Computed values

r²SCAN predicts that a Zn atom (bonded to 4 O; 3.01 Å from the defect) at an O vacancy holding two H (charge 0; as two H on metals; the missing O was bonded to 3 In and 1 Zn; nearest metals Zn at 1.9 Å, In at 2.2 Å, In at 2.2 Å, In at 2.3 Å and Zn at 3.0 Å) in InGaZnO4 (amorphous) (remark: not checked against measurements; a learned potential made the glass; with the core hole its sign may differ) has a Zn 1s BE shift (initial state only) vs. mean Zn BE of the defect-free film of 0.45 eV and a defect-induced initial-state shift in the Zn 1s binding energy of the same atom of -0.04 eV.